Calculations on CrPt2Ni (P4/mmm) with GAM yield a near-Fermi-level density of states (DOS, window half-width ≈ 0.4 eV) of 1.370 states/eV per atom, a spin polarisation near the Fermi level of 34.84 % and a max. atomic spin moment ms of 2.919 μB.

With GGA-PBEsol, we obtain for the Co_{Pt} defect (site 2 of 5) in Sn3Pt12Cr (P4/mmm, #123) (1 in every 24 substituted) a near-Fermi-level density of states (DOS, window half-width ≈ 0.4 eV) of 0.713 states/eV per atom, a spin polarisation near the Fermi level of 27.99 %, a M_tot per cell of 6.67 μB and a max. atomic spin moment ms of 2.751 μB.

Calculations on the Pt_{In} defect in wolframite-type TaInO4 (x_Pt = 25%) with BEEF-vdW yield a M_tot per cell of 1 μB and a max. atomic spin moment ms of 0.590 μB.

Calculations on CoPt5Ni4 (P4/mmm) with r²SCAN yield a magnetic moment per atom of 0.8 Bohr magnetons per atom.

With HSE12s, we obtain for an ultrathin sheet of Sn2TeS6 (P-31m, #162) (2 ML) a calculated energy band gap of 1.6 eV.

With HSE, we obtain for a neutral Al vacancy (site 1 of 2) in WAlN2 (P3m1) (32-atom cell, from the pure elements) (remark: doubtful: it includes the strain energy of another functional's geometry) a ΔEf of 5.8 eV.

Calculations on the (100) surface of NaMgSb (P4/nmm) (11.5 Å film) with HSE06@PBE yield an electron affinity of 3.1 eV.

With GGA-PBEsol, we obtain for a (001) film of BaRhIn2 (about 8 Å thick, with Mg for the outermost In) an average nearest-neighbor distance ⟨dNN⟩ of 2.779 angstrom, a vertical height h between the lowest and highest atoms of 6.876 angstrom and a distance from a substituted site to the nearest host atom in the film of 2.702 angstrom.

With HISS, we obtain for ZnPbSe2 (P4/mmm) a vt (polycrystal) of 2.028 km s⁻¹ and a θD from the mean sound velocity of 232.3 K.

With BLYP, we obtain for ordered Mg0.4Cd0.2Zn0.4O (C2, #5) a calculated largest eigenvalue gap in the neighborhood of the Fermi level of 1.542 eV and a calculated HOMO-LUMO gap of 1.542 eV.

Calculations on the Vac_{Cu}^{0} defect in CuPdV2 (P4/mmm, #123) (supercell of 32 atoms) with DFT-LDA yield a near-Fermi-level density of states (DOS, window half-width ≈ 0.4 eV) of 1.088 states/eV per atom.

Calculations on the As_{Cd} defect in CdAg2SiS4 (Pmn21, #31) (1 in every 4 substituted) with r²SCAN yield a M_tot per cell of 1 μB and a max. atomic spin moment ms of 0.355 μB.